Computed values

Task: estimate the HSE06 result for TaAlBa2O6 [Fm-3m].
Answer: heat of formation -3.11 eV atom⁻¹

Task: estimate the r2SCAN result for Ti2SbS [R3m].
Answer: heat of formation -1.01 eV atom⁻¹

Q: What does r2SCAN give for Zn3FeTa2 [R-3m] (with the lattice vectors of Zr2FeZn3)?
A: The magnetic moment is 0.00 μ_B/atom.

Q: What does r2SCAN give for GeSi2C2Sn [P3m1] (under +1.8% shear between [1-100] and [11-20])?
A: The electron-phonon coupling constant λ is 0.280 and the electron MFP at 300 K is 9.970 nm.